First-principles data

1. BiCrO3 (R3c): PBEsol+SOC total magnetic moment per atom 0.0 Bohr magnetons per atom [measured: BiCrO3 (C2/c): saturation moment per atom 0.01 μB (in a saturating field, approximate weak net moment of antiferromagnet, below 120 K)]